According to r²SCAN+D3(BJ), NbSeSI2 (space group P-1) has an average electron effective mass of 1.19 m_e.